We ran transition-state theory on r2SCAN+rVV10 (no better than guessing on published processes) on the initial uptake of MoCl5 after the inhibitor benzenethiol (100 Pa; a full layer wherever it stays) on clean Mo(110) vs. a-Si₃N₄ bearing 4.3 NH₂/nm² and 4.3 NH/nm² (precursor supplied at 10 Pa) (remark: this method missed its lab check on sticking probabilities; first steps on ideal surfaces, not a film's selectivity; one patch of a glass that a learned potential made; the limits are for a further step that takes 1 s or no time; the slab has a lower form; this approach missed its lab check on selectivity; uptake on Mo(110) may be too high; uptake on Si3N4 may be too high) and found that its lower limit of log_10[R_uptake(Mo(110))/R_uptake(Si₃N₄)] at 550 °C is 11.4 and its upper estimate of log10 of the uptake rate on Mo(110) relative to Si₃N₄ at 550 °C is 19.2.